r2SCAN predicts that ZnGaSn2 in R3m has a Ga quadrupolar coupling constant C_Q (absolute value) of 3.65 MHz and a highest Ga NQR frequency of 1.82 MHz.

r2SCAN predicts that Sr6Pt2N in P21/c has a strontium 4d density of states at the Fermi energy per eV per strontium atom of 0.41, a platinum 5d density of states at the Fermi energy per eV per platinum atom of 0.078 and a nitrogen 2p density of states at the Fermi energy per eV per nitrogen atom of 0.31.

r2SCAN+rVV10 gives C12H16BN6NaS3 in P-1 an occupation n_1s per H atom of 0.7, an occupied H 1s band centre relative to the VBM of -6.65 eV, an occupation n_3p per S atom of 4.5 and an occupied S 3p band centre relative to the VBM of -1.84 eV.

r2SCAN+rVV10 predicts that Na3Sm2SbTe6 in C2/m has an electron effective mass of 0.98 m_0.

r2SCAN gives YCo2In in Pmma an enthalpy of formation of -0.29 eV per atom.

r2SCAN predicts that CsAsBrF3 in P-1 has a volumetric mass density of 3.90 g/cm³.

r2SCAN gives Ca2LuSe3 in P-3m1 an unscreened plasma frequency of 3.43 eV, a root-mean-square Fermi velocity of 7.00 ×10⁵ m/s, a product of electrical resistivity ρ and carrier mean free path λ of 29.8 ×10⁻¹⁶ Ω m², a ħω_p,min of 1.79 eV, an ω_p,max of 4.00 eV and a ρ_0λ along the best axis of 21.9 ×10⁻¹⁶ Ω m².

r2SCAN gives the 119Sn Mössbauer parameters of BaCo4Sn6 in I-42m a mean IS (vs. CaSnO3 or SnO2) of 1.97 mm/s.